Simulation summary

Formula, Space group, Theory, Bulk modulus [GPa], observed
HgIn15O24, P1, r2SCAN, 164, -
copper nickel telluride CuNi₃Te₈, P3̄m1, LDA, 73, -
LiNi2MnO4, Cmmm, r2SCAN+U, 168, -
TiCo5, P4/mmm, r2SCAN, 204, -
nickel gallium silicide Ni₇Ga₄Si₃, R3, r2SCAN, 181, -
gold aluminum oxide Au₅Al₆O₁₂, P6̄2m, r2SCAN, 174, -
copper tin sulfide Cu₂SnS₃, Cc, r2SCAN, 75, -
Ti12Pt2Au4C9, C2/m, r2SCAN, 195, -
WB₂S₄, P3m1, r2SCAN+rVV10, 59, -
HfPd, Pnma, r2SCAN, 156, -
magnesium beryllium phosphide MgBe₂P₂, P3̄m1, r2SCAN, 94, -
Ba₃Y₂Zr₂Si₁₆N₂₈, Cm, r2SCAN, 196, -
Tm₂SiO₅, P1̄, r2SCAN, 151, -
thorium sulfide ThS₂, P3̄m1, r2SCAN+D4, 27, ThS2 (Pnma): bulk modulus = 195 GPa
Sc₂Fe₂RuAl intermetallic, Cmcm, r2SCAN, 123, -
cesium lutetium tungsten oxide CsLuW₂O₈, P3̄m1, r2SCAN, 26, -